Simulation summary

Compound  Case  Theory  Remark  Result
gaseous BMe2(CH2tBu)  name: dimethyl(neopentyl)borane  ωB97M-V//ωB97X-D3(BJ)  -  C 2p share of the orbital emptied by vertical ionization 70 %; H 1s share of the orbital emptied by vertical ionization 14 %; B 2p share of the orbital emptied by vertical ionization 13 %; root-mean-square radius of the orbital emptied by vertical ionization 2.2 Å
amorphous indium gallium zinc oxide with an atomic ratio of In:Ga:Zn = 4:1:1  O atom (bonded to 2 In and 2 Ga; 3.00 Å from the defect) at an O vacancy holding one H (charge +1; as H on metal; the missing O was bonded to 2 In and 2 Ga; nearest metals Ga at 1.8 Å, Ga at 2.0 Å, In at 2.3 Å, In at 2.4 Å and Ga at 3.4 Å)  r2SCAN  such values missed their lab check; a learned potential made the glass  quadrupole coupling C_Q of ¹⁷O 1.54 MHz; field-gradient asymmetry η 0.27
acid dissociation [VO(OH)2(H2O)2] ⇌ [VO(OH)3(H2O)]⁻ + H⁺ in water  -  ωB97M-V/C-PCM//B3LYP-D4 with no outer waters and a literature proton hydration energy  the same calculation in ωB97M-V/SMD missed its lab check  pKa at 25 °C 6.0
Pt (111), bare  reaction HfCl4 → HfCl3* + Cl* at a full inhibitor layer of acetylacetone (enol) (bound by Hacac → C5H7O2* + ½ H2; 2.4 per nm²), less one molecule per cell,, slab cell with a surface area of 1.67 nm²  rev-vdW-DF2//r²SCAN+rVV10  not checked against measurements  reaction energy (from the separated reactants to the adsorbed products) -1.32 eV
NH2/NH-terminated β-Si3N4(0001) (6.0 NH2 nm⁻², 6.0 NH nm⁻²)  reaction N-H* + Hf(NEtMe)4 → N-Hf(NEtMe)3* + HNEtMe (first ligand exchange), lateral cell area of 1.50 nm²  transition-state theory on r²SCAN+rVV10  this method missed its lab check on barriers  log10 of the rate constant of crossing the barrier in s⁻¹ (from the adsorbed state, 100 °C) 1.5; log10 of the rate constant of crossing the barrier in s⁻¹ (from the adsorbed state, 200 °C) 3.7; log10 of the rate constant of crossing the barrier in s⁻¹ (from the adsorbed state, 300 °C) 5.2; log10 of the rate constant of crossing the barrier in s⁻¹ (from the adsorbed state, 400 °C) 6.2
pristine (0001) facet of α-phase Al2O3  surface Al atom (bonded to 3 O, and to C of the adsorbate; 0.6 Å above the adsorbate-free surface's top heavy atom) beside reacted AlHMe2 (split into CH3Al (on O), H (on Al) and CH3 (on Al)), coverage = 0.73/nm2  r²SCAN on r²SCAN+rVV10 geometries  other products may be lower  Bader charge of Al (ground state) 2.43 e; Bader charge of Al (with the core hole, counting its charge) 2.79 e
SnO2:Hf (P42/mnm, 4.17% of the Sn sublattice, [Hf] = 1.1×10²¹ cm⁻³)  periodically repeated neutral dopants, lattice constants fixed at the undoped r2SCAN values, no SOC  LAK on r²SCAN geometries  the same calculation in HSE06 missed its lab check  calculated change in the band gap on doping (between the host-like band edges) 0.149 eV
amorphous In-Zn mixed oxide with a molar In-to-Zn ratio of 2:1  In atom (with a share of the trapped electrons; neighbours O at 2.09, 2.20 and 2.33 Å; nearest metal In at 3.11 Å; 2.05 Å from the defect) at an O vacancy holding one H (charge -1; as H on metal; the missing O was bonded to 3 In; nearest metals In at 2.0 Å, In at 2.0 Å, In at 2.2 Å, In at 3.3 Å and In at 3.8 Å)  r2SCAN  not checked against measurements; a learned potential made the glass; the structure isn't a minimum in HSE06; it may ionize in a larger cell; metals trap two of the electrons, and in HSE06 such forms are almost never as stable as charge +1; includes a lasting rearrangement of the glass; without the cell's charged background, about 0.2 eV higher per unit of positive charge; with the core hole its sign may differ  initial-state In 1s binding-energy shift (relative to its element's mean in the defect-free film) 0.32 eV; initial-state In 1s binding-energy shift (relative to the same atom without the defect) 0.69 eV